Computed values

When the V_Ta–Cl complex in TaN (tantalum(III) nitride) (P-62m) (minimum-energy site among the crystallographically distinct Ta positions) is calculated with PBEsol on rescaled r²SCAN geometries (remark: not checked against measurements; the small cell strains the interstitial, raising its energy; includes the vacancy's move to another kind of site), the log₁₀ c_v for 50% Cl trapping at 100 °C (c_v in vacancies per host atom) is -52.7, the log₁₀ c_v for 50% Cl trapping at 400 °C (c_v in vacancies per host atom) is -29.3 and the log₁₀ c_v for 50% Cl trapping at 800 °C (c_v in vacancies per host atom) is -18.4.

We ran optB88-vdW//rev-vdW-DF2 on the reaction AlH(CH3)2F* + TiF3* → Ti(CH3)F3* + AlH(CH3)F* on Al-terminated γ-TiAl(110) (remark: this method puts whole depositions too far uphill) and found that its surface reaction energy ΔE, each adsorbate in its own cell is -0.54 eV.

When a free-standing (011) film of 8 cation layers cut from polar orthorhombic (Pca21) ZrO2 (polar axis c, with 2 × (OH⁻ added on the positive face and H⁺ added on the negative face) per 38 Å² cell) is calculated with r²SCAN+rVV10 (remark: not checked against measurements), the mean metal–OH distance for OH bonded to 3 metal atoms at the negative polar face is 2.38 Å and the mean Bader charge on OH bonded to 3 cations at the negative polar face is -0.75 e.

When an isolated Ru adatom on Ta(110) with 25% Ga in the top layer is calculated with r²SCAN+rVV10 (remark: not checked against measurements; the added element's arrangement is assumed), the lowest hopping diffusion barrier is 1.258 eV and the E_a for exchange with a surface atom is 0.931 eV.

When HfCl4 adsorbed on a full inhibitor layer of acetic acid (bound by AcOH → C2H3O2* + ½ H2; 7.2 per nm²), less one molecule per cell, on clean Pt(111) surface (1.67 nm² of surface per supercell) is calculated with r²SCAN+rVV10, the shortest chlorine–platinum distance, from the molecule to the surface is 2.47 Å, the shortest Hf–O distance between the molecule and an inhibitor (Hf in the molecule, O in the inhibitor) is 2.08 Å, the vertical distance of the precursor's Hf above the undisturbed layer's highest heavy atom is 0.1 Å and the sum of the Bader net atomic charges over the adsorbed molecule is 0.01 e.

We ran ωB97X-D3(BJ) on gaseous InH2(NH2) (name: amidodihydridoindium) and found that its Hirshfeld charge on In is 0.51 e, its Hirshfeld partial charge of each terminal H ligand at the In center is -0.14 e and its q_Hirshfeld(NH2 ligand) is -0.23 e.

We ran DFT-r2SCAN on a Zn atom (bonded to 4 O; 2.47 Å from the defect) at an O vacancy holding one H (charge +1; as H on metal; the missing O was bonded to 2 In, 1 Ga and 1 Zn; nearest metals Ga at 1.9 Å, Zn at 2.5 Å, In at 2.7 Å, In at 3.1 Å and In at 3.6 Å) in a-In–Ga–Zn–O with cation ratio In:Ga:Zn = 3:2:1 (remark: such values missed their lab check; a learned potential made the glass) and found that its ⁶⁷Zn C_Q is 34.0 MHz and its asymmetry parameter η of the electric field gradient tensor is 0.46.

We ran DFT-PBEsol on Zr₅GeSb₃ (P6₃/mcm) (structure optimized with r2SCAN) and found that its average Fermi velocity is 3.64 ×10⁵ m/s.

We ran r²SCAN+rVV10 on phenol adsorbed on bare Rh(111) (molecularly adsorbed at 1.01 per nm²) and found that its closest bonding distance of adsorbate C to surface Rh is 2.15 Å, its largest change in C–C bond distance upon adsorption is 0.074 Å, its largest change in C-O bond length on adsorption is 0.013 Å and its largest change in O-H bond length on adsorption is 0.012 Å.

When the etch step *NiCl + *Cl → NiCl2(g) (the Ni is an adatom, and takes Cl from the terrace) on NiAl(110) at a terrace Cl density of 4.3 per nm² (periodic surface cell, 0.92 nm² in area) is calculated with r²SCAN+rVV10 (remark: not checked against measurements), the ΔE_rxn with the product adsorbed in its lowest-energy form found is -0.37 eV.

We ran rev-vdW-DF2 on the formation of adsorbed 1,3-cyclohexadiene and H* from cyclo[CH₂CH₂CH₂CHCHCH]* on Ir(111) (chd: 1,3-cyclohexadiene) (remark: not checked against measurements) and found that its surface reaction energy ΔE, each adsorbate in its own cell is -0.27 eV.

When gaseous Zn(SiH3)2 (name: bis(silyl)zinc) is calculated with ωB97X-D3(BJ), the centre-to-ligand Zn–Si distance is 2.377 Å and the ∠Si–Zn–Si is 180 °.

We ran DD-r²SCAN on a silver interstitial defect in beta-trisilicon tetranitride (P6₃/m) (overall spin moment 1 μB when the defect charge is 0, 0 μB when it is -1) and found that its charge-state transition level (-1/0) referenced to the VBM is 5.39 eV and its charge-state transition level (-1/0) under the CBM is 1.56 eV.

When BaRhIn2 (Cmcm) (r2SCAN structure, axes a < c < b) is calculated with LAK, the average Fermi velocity is 6.22 ×10⁵ m/s.

When substitutional Ti at the In site with added H near the interface between amorphous Al₂O₃ and bixbyite In₂O₃(001) (3.7 Å inside the bixbyite In₂O₃ layer, measured from interface 1) is calculated with DFT-HSE06 (remark: one site in one model; not checked against measurements), the defect passivation energy for atom exchange with H₂ molecules at a mid-gap Fermi level in bixbyite-type In₂O₃ (negative when exothermic) is -1.09 eV.

We ran HSE06+D3(BJ)//r²SCAN+rVV10 on W_4 on clean Si(100)-p(2×2) with buckled dimers (most stable cluster geometry obtained, surface reaction not included) (remark: the same calculation in r2SCAN+rVV10 missed its lab check; an atom lies within the surface; a much lower form may have been missed; rests on an intact structure that is metastable against reacting with the surface; the program warned about an electronic state; the flat form isn't level) and found that its average binding energy per atom of the supported cluster, free-atom reference (positive = bound) is 6.31 eV and its reaction energy for dissociation into adsorbed fragments of 2 and 2 atoms is 1.71 eV.